{"compound": "Sr2TiGeO6", "space_group": "Fm-3m", "system": "temperature: 600, bands: hse06, doping: 21", "method": "r2SCAN's bands fitted to HSE06's (with spin-orbit coupling)", "band gap of the bands used, in HSE06 with spin-orbit coupling, negative for an overlap [eV]": 4.42}
{"compound": "BaAgTeCl", "space_group": "P4/nmm", "system": "temperature: 300, bands: hse06, doping: 19", "method": "r2SCAN's bands fitted to HSE06's (with spin-orbit coupling)", "band gap of the bands used, in HSE06 with spin-orbit coupling, negative for an overlap [eV]": 1.95}
{"compound": "Cs3NbSe2S2", "space_group": "Fmm2", "method": "r2SCAN's bands fitted to HSE06's (with spin-orbit coupling)", "band gap of the bands used, in HSE06 with spin-orbit coupling, negative for an overlap [eV]": 3.07}
{"compound": "Li2MgH4", "space_group": "Pbam", "method": "r2SCAN's bands fitted to HSE06's (with spin-orbit coupling)", "band gap of the bands used, in HSE06 with spin-orbit coupling, negative for an overlap [eV]": 4.56}
{"compound": "Li4SrSb2", "space_group": "R-3m", "system": "temperature: 600, bands: hse06, doping: 20", "method": "r2SCAN's bands fitted to HSE06's (with spin-orbit coupling)", "band gap of the bands used, in HSE06 with spin-orbit coupling, negative for an overlap [eV]": 0.97}
{"compound": "NbCl5", "space_group": "C2/m", "system": "temperature: 300, bands: hse06, doping: 19", "method": "r2SCAN's bands fitted to HSE06's (with spin-orbit coupling)", "band gap of the bands used, in HSE06 with spin-orbit coupling, negative for an overlap [eV]": 3.27}
{"compound": "NaH", "space_group": "Fm-3m", "system": "temperature: 600, bands: hse06, doping: 20", "method": "r2SCAN's bands fitted to HSE06's (with spin-orbit coupling)", "band gap of the bands used, in HSE06 with spin-orbit coupling, negative for an overlap [eV]": 4.84}
{"compound": "delafossite-type CuNbN2", "system": "temperature: 600, bands: hse06, doping: 21", "method": "r2SCAN's bands fitted to HSE06's (with spin-orbit coupling)", "band gap of the bands used, in HSE06 with spin-orbit coupling, negative for an overlap [eV]": 1.12}
{"compound": "Sr2PtH4", "space_group": "I4/mmm", "method": "r2SCAN's bands fitted to HSE06's (with spin-orbit coupling)", "band gap of the bands used, in HSE06 with spin-orbit coupling, negative for an overlap [eV]": 1.24}
{"compound": "K3Au3Sb2", "space_group": "R-3m", "system": "temperature: 600, bands: hse06, doping: 20", "method": "r2SCAN's bands fitted to HSE06's (with spin-orbit coupling)", "band gap of the bands used, in HSE06 with spin-orbit coupling, negative for an overlap [eV]": 1.10}
{"compound": "LiH", "space_group": "P42/mnm", "system": "temperature: 600, bands: hse06, doping: 20", "method": "r2SCAN's bands fitted to HSE06's (with spin-orbit coupling)", "band gap of the bands used, in HSE06 with spin-orbit coupling, negative for an overlap [eV]": 4.06}
{"compound": "MoSe2", "space_group": "P-6m2", "system": "temperature: 300, bands: hse06, doping: 19", "method": "r2SCAN's bands fitted to HSE06's (with spin-orbit coupling)", "band gap of the bands used, in HSE06 with spin-orbit coupling, negative for an overlap [eV]": 1.57}